DFT-PBEsol gives a Zr_Hf center (14-fold site) in Ti2Ni-type Hf2Pt (on 1 of 16 sublattice sites) an energy of substitution of 0.05 eV.
DFT (LDA) predicts that P substituting for O (site 2 of 3) in clinopyroxene MgGeO3 (C2/c) (1 in 24) (remark: doubtful: it includes the strain energy of another functional's geometry) has an energy of substitution of 7.07 eV.
DFT-PBEsol predicts that Ca substituting for Mg in K2Mg2AsBi (P4mm) (1 in 8) has an energy of substitution of -0.52 eV.
r²SCAN+rVV10 predicts that a Pb_Al center in Ta3Al2C (No. 213) (on 1 of 8 sublattice sites) (remark: doubtful) has an energy of substitution of 2.40 eV.
vdW-DF gives a Si_Sb center (site 2 of 3) in Ga6P2AsSb3 (No. 156) (on 1 of 9 sublattice sites) (remark: doubtful: it includes the strain energy of another functional's geometry) an energy of substitution of 0.49 eV.
DFT-HSE06 predicts that a Cu_Hg center (site 1 of 2) in AgHg2InS4 (No. 8) (on 1 of 8 sublattice sites) (remark: doubtful: a missing or small moment may come from starting with too little spin, or none) has an energy of substitution of 0.61 eV.
DFT-PBEsol predicts that a B_C center (site 2 of 2) in Hf4Ti2Al3C3 (No. 15) (on 1 of 6 sublattice sites) has an energy of substitution of 1.39 eV.
r²SCAN+D3(BJ) gives a Pt_Cu center in chalcostibite copper antimony disulphide (No. 62) (on 1 of 8 sublattice sites) an energy of substitution of 1.12 eV.